Crystal  Symmetry  System  Functional  Remark  Formation enthalpy [eV]
cubic NSc  -  neutral N interstitial (N_{i}), 32-atom cell, Sc-rich  AM05  doubtful: it includes the strain energy of another functional's geometry  7.80
ordered Sn0.1Ge0.9  R3m, no. 160  neutral Sn antisite on the Ge site (SnGe) (site 3 of 9), 30-atom cell, Sn-rich  LDA  doubtful: it includes the strain energy of another functional's geometry  0.03
AgCoO2  R-3m, no. 166  neutral O monovacancy (VO), 28-atom cell, from the pure elements  PBEsol  -  3.05
ordered InAs0.6Sb0.4  Cm, no. 8  neutral As antisite on the Sb site (AsSb) (site 1 of 2), 30-atom cell, from the pure elements  MACE-MPA-0+D3(BJ) (machine-learned potential)  -  -0.36
ordered In0.5Sc0.5N  P3m1, no. 156  neutral In interstitial (In_{i}), under -1% of biaxial strain in the (0001) plane, 36-atom cell, from the pure elements  PBEsol  -  5.36
Si5Sn  P3m1, no. 156  neutral Sn monovacancy (VSn), 24-atom cell, Sn-rich  SCAN  doubtful: it includes the strain energy of another functional's geometry  2.73
Al6Cu2Mo2Ta  Cm, no. 8  neutral Cu antisite on the Al site (CuAl) (next to 5 Al, 3 Cu, 2 Mo and 2 Ta), 33-atom cell, from the pure elements  PBE  -  0.99
Al3Ga2In3N8  P3m1, no. 156  neutral Al antisite on the Ga site (AlGa) (site 2 of 2), 48-atom cell, from the pure elements  r2SCAN  -  -1.93
C5GeSi6  Cm, no. 8  neutral Si antisite on the C site (SiC) (site 5 of 5), 24-atom cell, from the pure elements  PET-OMat-S (machine-learned potential)  -  3.00
Ti6CN5  P-1  neutral Ti vacancy (next to 2 C and 4 N), 24-atom cell, from the pure elements  PET-OMat-S (machine-learned potential)  -  4.42
CoCuHf2  P4/mmm, no. 123  neutral Hf monovacancy (VHf), 32-atom cell, from the pure elements  PET-OMat-S (machine-learned potential)  -  1.85
CdHgSTe  P3m1, no. 156  neutral S monovacancy (VS), 36-atom cell, from the pure elements  PBE+D3(BJ)  doubtful: it includes the strain energy of another functional's geometry  2.19
TaNb2C3  P-3m1  neutral Nb-on-Ta antisite, 24-atom cell, from the pure elements  PBE  -  0.05
GaInO3  R3c, no. 161  neutral interstitial H atom (H_{i}), 40-atom cell, from the pure elements  PBEsol  -  1.07
AlGaIn2N4  I-4, no. 82  neutral Ga antisite on the In site (GaIn) (site 1 of 2), 32-atom cell, from the pure elements  PBE  doubtful: it includes the strain energy of another functional's geometry  -1.17
AsGa4PSb2  P1, no. 1  neutral As monovacancy (VAs), 32-atom cell, from the pure elements  PBEsol  -  2.13
ordered In0.5Ga0.5Te  R-3m, no. 166  neutral In interstitial (In_{i}), 28-atom cell, from the pure elements  MS2  doubtful: it includes the strain energy of another functional's geometry  1.71
CoNiSi4  P4/mmm, no. 123  neutral Ni monovacancy (VNi), under -2% of biaxial strain in the (001) plane, 24-atom cell, from the pure elements  RPBE  doubtful: it includes the strain energy of another functional's geometry  2.14
GeSi2O6  C2  neutral Si vacancy, 36-atom cell, from the pure elements  SevenNet-l3i5 (machine-learned potential)  -  15.22
ordered Hf0.75Zr0.25C  Pmmm, no. 47  neutral C monovacancy (VC) (site 1 of 3), 32-atom cell, from the pure elements  PBE  -  1.25
CdSb2Sn  P3m1, no. 156  neutral Sb monovacancy (VSb) (next to 3 Cd and 1 Sn), 36-atom cell, from the pure elements  PET-MAD-S 1.6 (machine-learned potential)  -  1.00
IrPdGe  P4/nmm  neutral Ge vacancy, 24-atom cell, from the pure elements  r2SCAN  doubtful: the cell's symmetry or starting geometry may have kept it from a lower structure  3.38
GeMgNSb  P3m1, no. 156  neutral Ge interstitial (Ge_{i}), 36-atom cell, from the pure elements  PBEsol  -  0.94
PdS6Ta2  C2/m, no. 12  neutral S monovacancy (VS) (site 1 of 3), 27-atom cell, from the pure elements  SevenNet-l3i5 (machine-learned potential)  doubtful: it includes the strain energy of another functional's geometry  1.50
trigonal Te  P3121  neutral F interstitial, 27-atom cell, from the pure elements  PW91  doubtful: it includes the strain energy of another functional's geometry  -1.49
CdPbTe2  P1, no. 1  neutral Cd monovacancy (VCd) (site 3 of 3), 24-atom cell, from the pure elements  PBE  doubtful: it includes the strain energy of another functional's geometry  1.28
GaTe  -  neutral Te antisite on the Ga site (TeGa) in a sheet, 36-atom cell, Te-rich  PBEsol  -  1.51
O8SiZr3  Cmmm, no. 65  neutral O monovacancy (VO) (next to 3 Zr), 24-atom cell, from the pure elements  WC  doubtful: it includes the strain energy of another functional's geometry  6.45
ScInAlN3  P3m1  neutral Al vacancy, 24-atom cell, from the pure elements  PET-OMat-S (machine-learned potential)  -  6.91
CN2Nb2Ti  I4mm, no. 107  neutral Ti monovacancy (VTi), 30-atom cell, from the pure elements  PET-MAD-S 1.6 (machine-learned potential)  -  3.18
AlGa5Sb6  P2, no. 3  neutral Ga monovacancy (VGa) (site 3 of 3), 24-atom cell, from the pure elements  PBE  doubtful: it includes the strain energy of another functional's geometry  1.74
Ba2O6PbZr  Fm-3m, no. 225  neutral Pb antisite on the Ba site (PbBa), 40-atom cell, from the pure elements  MACE-MPA-0+D3(BJ) (machine-learned potential)  -  4.38